{"formula": "Sn8AuNi(010) surface", "sg": "No. 21", "case": "11.4 Å thick film", "xc": "PET-OMat-S (machine-learned potential)", "surface formation energy [J/m2]": 0.29}
{"formula": "Pt2SSe2Te", "sg": "No. 156", "case": "2D slab, 3 monolayers", "xc": "PBE+D3(BJ)", "energy of cleavage [J/m2]": 0.85}
{"formula": "Cr3Si-type Ta3Si", "case": "Bi substituting for Si, Bi doping level: 25%", "xc": "PBEsol", "near-Fermi-level density of states (DOS, window half-width ≈ 0.4 eV) [states/eV per atom]": 0.725}
{"formula": "Mn2SeTe(11-20) surface", "sg": "No. 160", "case": "6.3 Å thick film", "xc": "PBEsol", "remark": "not the ground state", "total magnetic moment per atom [Bohr magnetons per atom]": 2.33}
{"formula": "Al3PAs2", "sg": "No. 156", "case": "S substituting for P, 1/4 substitution", "xc": "r2SCAN", "lattice parameter a [Å]": 3.973, "c-axis lattice parameter [Å]": 9.646, "average distance from the impurity site to the 4 nearest atoms [Å]": 2.470, "ΔV/V (per-atom volumes) [%]": -0.462}
{"formula": "Al6CuIrMo", "sg": "No. 107", "xc": "PBE", "near-Fermi-level density of states (DOS, window half-width ≈ 0.2 eV) [states/eV per atom]": 0.404}
{"formula": "PtBa2H6(110) surface", "sg": "No. 64", "case": "5.4 Å thick film", "xc": "PET-MAD-S 1.6 (machine-learned potential)", "surface formation energy [J/m2]": 0.57}
{"formula": "InScO3(100) surface", "sg": "No. 12", "case": "17.3 Å thick film", "xc": "LDA", "remark": "doubtful: it includes the strain energy of another functional's geometry", "surface formation energy [J/m2]": 1.33}
{"formula": "InMo3Te3(0001) surface", "sg": "No. 176", "case": "6.9 Å thick film", "xc": "PBE", "surface formation energy [J/m2]": 0.73}
{"formula": "GeSiC2", "sg": "No. 160", "case": "neutral C interstitial, 28 atoms/cell", "xc": "r2SCAN", "total spin magnetic moment of the cell [μB]": 2, "maximum local spin moment [μB]": 0.258}
{"formula": "NiCoFe2(110) surface", "sg": "No. 123", "case": "4.1 Å thick film", "xc": "LDA", "near-Fermi-level density of states (DOS, window half-width ≈ 0.2 eV) [states/eV per atom]": 0.876, "spin polarisation in the vicinity of the Fermi level [%]": -64.16, "maximum local spin moment [μB]": 2.898}
{"formula": "bcc Mo(001) surface", "case": "4.7 Å thick film", "xc": "PBE", "near-Fermi-level density of states (DOS, window half-width ≈ 0.2 eV) [states/eV per atom]": 2.233}
{"formula": "SnGeSe4", "sg": "No. 82", "case": "Fe substituting for Sn, 1/5 substitution", "xc": "PBE", "total spin magnetic moment of the cell [μB]": 3.999, "maximum local spin moment [μB]": 2.851}
{"formula": "TiZrN2", "sg": "No. 6", "case": "Mo substituting for Ti (site 1 of 3), 1/6 substitution", "xc": "PBE", "substitution energy E_sub [eV]": 2.77}
{"formula": "Sn5Ge2Si3", "sg": "No. 160", "xc": "PBEsol", "ΔE_f [eV/atom]": 0.16}
{"formula": "rock-salt NiO(001) surface", "case": "12.3 Å thick film", "xc": "PBEsol", "remark": "doubtful", "work function [eV]": 4.62, "experiment": "NiO (Fm-3m): work function 4.87 eV (Richardson constant A = 9.1e-2 A/cm2/K2, thermionic emission)"}